Simulation summary

## HfPdSb (Pnma)
r2SCAN results
interband ε2 (0.5 eV): 43
interband ε2 (0.75 eV): 27
interband ε2 (1 eV): 26
interband ε2 (1.25 eV): 23
interband ε2 (1.5 eV): 20
interband ε2 (2 eV): 18

## Y3In3ZrSe8 (R-3m)
HSE06 results
computed least direct gap: 0.51 eV
computed band gap with spin-orbit coupling: 0.49 eV
computed least direct gap with spin-orbit coupling: 0.49 eV

## Rb2BeSiO4 (Fddd)
r2SCAN results
electrons per atom (filled shells, Rb 4p): 5.9
band centre from the valence band top (filled shells, Rb 4p): -9.16 eV
electrons per atom (filled shells, Si 3p): 0.9
band centre from the valence band top (filled shells, Si 3p): -3.61 eV
electrons per atom (filled shells, O 2p): 5.1
band centre from the valence band top (filled shells, O 2p): -2.05 eV

## Sc6Sn2O (Fm-3m)
r2SCAN results
volume: 20.0 Å³ per atom